BaMg₂S₃ (Immm) by r2SCAN+rVV10 → atomic volume 22.9 Å³/atom
Zr3Se3S (Cm) by r2SCAN+rVV10 → shear modulus 40 GPa, modulus of elasticity in tension 105 GPa
ullmannite-type PdSbS (P2₁3) by a learned potential, on slabs that it relaxed and DFT didn't → weighted surface energy ⟨γ⟩ from the Wulff construction (slabs optimised with an ML potential, not with DFT) 0.763 J m-2, area fraction of the dominant facet family in the Wulff shape (MLIP-relaxed slabs, no DFT relaxation) 90 %, flatness of the Wulff polyhedron based on surface slabs relaxed only with a machine-learned force field 1, Wulff shape elongation (MLIP-relaxed slabs, no DFT relaxation) 1, sphericity of the equilibrium crystal shape from slabs relaxed with a machine-learning potential rather than DFT 0.85
Li₅Cu₂Si₂ (P-3m1) by r2SCAN meta-GGA → shear modulus 46 GPa, modulus of elasticity in tension 104 GPa
(10-14) Hf₂CN surface (R-3m) by the study of adsorption in HSE06+D4 (starting from r2SCAN's structures) → hydrogen adsorption energy E_ads at the HSE06-D4 level 0.19 eV, sulfur adsorption energy E_ads at the HSE06-D4 level -1.38 eV, difference in adsorption energies ΔE_ads(H) − ΔE_ads(S) from D4-corrected HSE06 1.57 eV
NaNi₆Ge₄ (R-3m) by r2SCAN meta-GGA → atomic volume 12.7 Å³/atom
SbTe₂ (C2/m) by optB86b-vdW → volumetric mass density 6.24 g/cm3
BaAuAl₂Ge (I4mm) by r2SCAN meta-GGA → net spin moment 0.00 μB per atom
Ca2BiVO6 (Cmc21) by r2SCAN meta-GGA → flatness of the Wulff construction 1.145, average surface energy of the equilibrium crystal shape 0.72 J m-2
(110) antiperovskite Sc₃SnC surface by DFT (PBEsol) → E_surf 1.87 J m-2
Tl4V2O7 (P-3m1) by r2SCAN meta-GGA → formation energy per atom -1.87 eV/atom
Sc2Ir2O7 (Fd-3m) by r2SCAN meta-GGA → atomic volume 10.9 Å³/atom
K₂Pb₂Ge₂O₇ (P-3) by r2SCAN+rVV10 → volumetric mass density 5.56 g/cm3, signed distance to the hull of all other phases (positive above) -33 meV/atom, E_coh 4.58 eV/atom
Bi2MgMnO6 (R3), neutral O vacancy by r2SCAN+U → M_tot(with vacancy) − M_tot(pristine) 0.00 μB
Pt(CH₅N)₂(C₅H₆ON₃)₂·4H₂O (P-1) by r2SCAN+rVV10 → formation energy per atom -0.40 eV/atom
RhCuGa2 (Cmme), (110) surface by RPBE → Ead of N using RPBE 1.27 eV
MgCdSe2 (P-4m2), N on Se's site by the study of a defect (r2SCAN+rVV10, against HSE06's band edges, with one trapped carrier's self-interaction removed) → ΔHf of the defect at EF = E_VBM + Eg/2 in its most favorable growth limit 2.46 eV
SbAsSe₃ (Pnma) by G0W0 with spin-orbit coupling → computed electronic band gap 0.97 eV
SmMgCo (Cmcm) by r2SCAN meta-GGA → volumetric mass density 5.69 g/cm3, signed distance to the hull of all other phases (positive above) 28 meV/atom, DOS at the Fermi level 0.43 per eV per atom
(100) HfVW surface (Imma) by r2SCAN meta-GGA → E_surf 2.87 J m-2
MgPt2Ga2 (P-3m1), neutral Ga vacancy by r2SCAN meta-GGA → M_tot(with vacancy) − M_tot(pristine) 0.00 μB
Pd₅Al₃ (Pbam) by r2SCAN meta-GGA → shear modulus 54 GPa, modulus of elasticity in tension 146 GPa
Mn₁₆O₃SF₂₄ (I-42m) by r2SCAN+U → formation energy per atom -2.71 eV/atom
NaPd₃Si₂ (Imm2) by r2SCAN meta-GGA → K0 115 GPa
Y₈GaAl₇O₂₄ (P-1) by r2SCAN meta-GGA → volumetric mass density 5.47 g/cm3, signed distance to the hull of all other phases (positive above) 8 meV/atom, E_coh 6.78 eV/atom
(10-11) Y₃PtAg₂ surface (P-3m1) by r2SCAN meta-GGA → work function φ 2.98 eV
Ba2S3 (I41md) by HSEsol → atomic volume 27.8 Å³/atom
(100) RbNa₂SbSe₄ surface (I-42m) by r2SCAN meta-GGA → E_surf 0.26 J m-2
MnFe₄Ge (Cmmm) by r2SCAN meta-GGA (remark: the magnetic order is undecided) → net spin moment 0.00 μB per atom
Mn₃Co₂₀B₆ (Fm-3m) by r2SCAN meta-GGA → atomic volume 9.8 Å³/atom
Bi₂GeSe₄ (R-3m) by r2SCAN+rVV10 → atomic volume 27.0 Å³/atom
ordered inverse spinel dizinc titanate by derived from HSE06, and from the study of doping limits (r2SCAN, against HSE06's band edges) → Fermi energy range ΔEF between the two doping limits 1.73 eV